With transition-state theory on optB88-vdW//r2SCAN+rVV10, we obtain for the reaction O-H* + ZnEt2 → O-ZnEt* + C2H6 (ZnEt2 = diethylzinc) at a full inhibitor layer of (dimethylamino)trimethylsilane (bound by SiMe3(NMe2) + H* → SiC3H9* + C2H7N; 2.5 per nm²), less one molecule per cell, on a-HfO₂ (6.7 OH/nm²) (1.19 nm² periodic slab, gas held at 10 Pa) (remark: not checked against measurements; one patch of a glass that a learned potential made; with estimated vibrations) a Arrhenius activation energy of the reaction from the adsorbed state (250 °C) of 0.31 eV, a log10 of the rate constant of the reaction from the adsorbed state in s⁻¹ (250 °C) of 10.2, a log10 of the reverse rate constant in s⁻¹ (250 °C) of -1.0, a Arrhenius activation energy of desorption of the gaseous product (250 °C) of 0.34 eV, a log10 of the rate constant of desorption of the gaseous product in s⁻¹ (250 °C) of 11.4 and a log10 of the reaction probability per collision (250 °C) of 0.0.

Calculations on bis(cyclopentadienyl)nickel adsorbed on a full inhibitor layer of aniline (bound by aniline → C6H6N* + ½ H2; 1.9 per nm²) on Ru (0001), bare (in-plane cell area 1.57 nm²) with transition-state theory on r2SCAN+rVV10 (remark: not checked against measurements; with estimated vibrations) yield a Arrhenius activation energy of molecular desorption (250 °C) of 0.78 eV, a log10 of the prefactor of molecular desorption in s⁻¹ (250 °C) of 16.7, a log10 of the rate constant of molecular desorption in s⁻¹ (150 °C) of 7.3, a log10 of the rate constant of molecular desorption in s⁻¹ (250 °C) of 9.2 and a log10 of the rate constant of molecular desorption in s⁻¹ (350 °C) of 10.3.

Calculations on the reaction C2H5O* → C2H4O + H* at a full inhibitor layer of ethanol (bound by EtOH → C2H5O* + ½ H2; 6.7 per nm²) on bare TiN(100) slab (in-plane cell area 1.78 nm²) with RPBE//r2SCAN+rVV10 (remark: r2SCAN+rVV10 missed its lab check on layers' densities and losses; a structure isn't fully relaxed; an approximate top, which may be no true saddle; the reference surface relaxed to a lower form; the saddle may be that of another motion) yield an activation barrier of 3.02 eV.

With optB88-vdW//r2SCAN+rVV10, we obtain for MoCl5 adsorbed on a full inhibitor layer of benzoic acid (bound by PhCOOH → C7H5O2* + ½ H2; 2.0 per nm²) on Mo (110), bare (in-plane cell area 1.54 nm²) (remark: not checked against measurements) a molecular adsorption energy (negative if bound) of -2.14 eV.

With transition-state theory on HSE06-D3(BJ)//r2SCAN+rVV10, we obtain for the reaction [C2H3O2]* + Ru(cymene)(chd) → [C2H3O2]Ru(cymene)* + chd (Ru(cymene)(chd) = (1,3-cyclohexadiene)(p-cymene)ruthenium) at a full inhibitor layer of acetic acid (bound by AcOH + OH* → C2H3O2* + H2O; 3.4 per nm²) on a-SiO₂ (4.1 OH/nm²) (1.45 nm² periodic slab, gas held at 10 Pa) (remark: not checked against measurements; from a constrained structure, not a true saddle; one patch of a glass that a learned potential made; the products lie above the transition state; the slab has a lower form; with estimated vibrations) a log10 of the net rate per site in s⁻¹, ignoring competing reactions (150 °C) of -33.4, a log10 of the net rate per site in s⁻¹, ignoring competing reactions (250 °C) of -26.7 and a log10 of the net rate per site in s⁻¹, ignoring competing reactions (350 °C) of -22.3.

Calculations on the reaction Ru(tmm)(CO)3 → Ru(tmm)(CO)2* + CO (Ru(tmm)(CO)3 = tricarbonyl(trimethylenemethane)ruthenium) on Si(100)-(2×1), with one OH and one H on each dimer, and every OH on the same side of the row (1.18 nm² cell) with optB88-vdW//r2SCAN+rVV10 (remark: r2SCAN+rVV10 missed its lab check on barriers) yield an activation barrier (from the adsorbed state) of 1.62 eV and a transition-state energy (relative to the separated reactants) of 0.94 eV.

Calculations on the reaction Hf(NEtMe)4 → Hf(NEtMe)3* + NEtMe* (Hf(NEtMe)4 = tetrakis(ethylmethylamido)hafnium) on bare Co(0001) (1.47 nm² cell, gas at 10 Pa) with transition-state theory on optB88-vdW//r2SCAN+rVV10 (remark: r2SCAN+rVV10 missed its lab check on sticking probabilities; from a constrained structure, not a true saddle; with estimated vibrations) yield a log10 of the rate constant of the reaction from the adsorbed state in s⁻¹ (250 °C) of 12.9.

With transition-state theory on rev-vdW-DF2//r2SCAN+rVV10, we obtain for the reaction MoCl5 → MoCl4* + Cl* at a full inhibitor layer of trimethoxy(phenyl)silane (bound by SiPh(OMe)3 + H* → SiC8H11O2* + CH4O; 1.8 per nm²) on a-Al₂O₃ (7.2 OH/nm²) (1.11 nm² periodic slab, gas held at 10 Pa) (remark: not checked against measurements; from a constrained structure, not a true saddle; in the adsorbed product the ligand only bridges to the surface; no saddle was found; one patch of a glass that a learned potential made; the product can fall back, so it assumes a further step that takes 1 s; the slab has a lower form; with estimated vibrations) a log10 of the net rate per site in s⁻¹, ignoring competing reactions (250 °C) of -7.1, a log10 of the net rate per site in s⁻¹, ignoring competing reactions (400 °C) of -8.6 and a log10 of the net rate per site in s⁻¹, ignoring competing reactions (550 °C) of -9.5.

Calculations on the reaction RuO4 → RuO3* + O* on Cu(100), with half a layer of Cl in fourfold hollows (c(2×2)) (1.01 nm² cell) with rev-vdW-DF2//r2SCAN+rVV10 (remark: r2SCAN+rVV10 missed its lab check on barriers; a higher saddle may lie on the way; other bonds change too; the saddle may be that of another motion) yield an activation barrier (from the adsorbed state) of 0.84 eV and a transition-state energy (relative to the separated reactants) of 0.58 eV.

Calculations on the reaction O-H* + Ru(tmm)(CO)3 → O-Ru(CO)3(tmm·H)* (Ru(tmm)(CO)3 = tricarbonyl(trimethylenemethane)ruthenium) at a full inhibitor layer of aniline (bound by aniline + OH* → C6H6N* + H2O; 3.6 per nm²), less one molecule per cell, on (0001) surface of wurtzite CoO bearing 5.7 bridging OH groups per square nanometre, representing cobalt native oxide (in-plane cell area 1.40 nm²) with HSE06-D3(BJ)//r2SCAN+rVV10 (remark: not checked against measurements; other bonds change too) yield a reaction energy (from the separated reactants to the adsorbed products) of 0.06 eV.

Calculations on HfCl4 adsorbed on a full inhibitor layer of aniline (bound by aniline + OH* → C6H6N* + H2O; 3.3 per nm²), less one molecule per cell, on La₂O₃(0001) (hexagonal, hydroxylated, 10.0 OH/nm²) (1.20 nm² periodic slab, gas held at 10 Pa) with transition-state theory on ωB97M-V//r2SCAN+rVV10 (remark: not checked against measurements; the slab has a lower form; the surface has many forms, and lower ones may exist; with estimated vibrations) yield a log10 of the equilibrium fractional coverage by the intact molecule, ignoring reactions (250 °C) of 0.0.

With transition-state theory on r2SCAN+rVV10, we obtain for the reaction Mo(cht)(CO)2* + H2 → MoH(CO)2(cht·H)* on Cu2O(100) with 5.6 bridging OH per nm² (a model of copper's native oxide), carrying the product of Mo(cht)(CO)3 → Mo(cht)(CO)2* + CO (1.43 nm² cell, gas at 10 Pa) (remark: not checked against measurements; the reference surface relaxed to a lower form; with estimated vibrations) a log10 of the prefactor of the reaction from the adsorbed state in s⁻¹ (250 °C) of 11.6 and a log10 of the rate constant of the reaction from the adsorbed state in s⁻¹ (250 °C) of 0.6.

Calculations on the reaction MoOF4 → MoF4* + O* at a full inhibitor layer of butanethiol (bound by BuSH → C4H9S* + ½ H2; 6.1 per nm²), less one molecule per cell, on W (110), bare (in-plane cell area 1.48 nm²) with r2SCAN+rVV10 (remark: the reference layer relaxed to a lower form) yield a Bader charge of the reacting W atom at the transition state of 0.51 e, a Bader charge of the reacting Mo atom at the transition state of 1.84 e and a Bader charge of the reacting O atom at the transition state of -1.16 e.

With ωB97M-V//r2SCAN+rVV10, we obtain for the reaction Ru(PhEt)* + H2 → Ru(PhEt)(H2) (which leaves the surface, with the co-reactant's H-H bond parted) on amorphous Si3N4 with 4.3 NH2 and 4.3 NH per nm², carrying the product of Ru(PhEt)(Et-chd) → Ru(PhEt)* + Et-chd (1.16 nm² cell) (remark: not checked against measurements; its edge-sharing tetrahedra may be unusually reactive; one patch of a glass that a learned potential made; the precursor's own reaction is doubtful; the reference surface relaxed to a lower form; the slab has a lower form; the surface rearranged as it relaxed) a reaction energy (from the separated reactants to the adsorbed products) of -0.23 eV.

Calculations on the reaction Si-H* + MoF6 → Si-F* + MoHF5 on hydrogen-terminated 4H-SiC(0001) surface with one H bonded to each topmost Si (in-plane cell area 0.98 nm²) with optB88-vdW//r2SCAN+rVV10 (remark: r2SCAN+rVV10 missed its lab check on barriers; on the hexagonally stacked one of this polytype's two terraces) yield a transition-state energy (relative to the separated reactants) of 1.07 eV.

With HSE06-D3(BJ)//r2SCAN+rVV10, we obtain for the reaction [C2H5O]* + MoO2Cl2 → Cl* + [C2H5O]MoO2Cl at a full inhibitor layer of ethanol (bound by EtOH + OH* → C2H5O* + H2O; 3.4 per nm²) on amorphous MoO₃ with 4.1 × 10¹⁴ OH/cm² (model of Mo native oxide) (in-plane cell area 1.46 nm²) (remark: not checked against measurements; a structure isn't fully relaxed; from a constrained structure, not a true saddle; one patch of a glass that a learned potential made) a transition-state energy (relative to the separated reactants) of -0.52 eV and an activation barrier (from the adsorbed state) of 0.32 eV.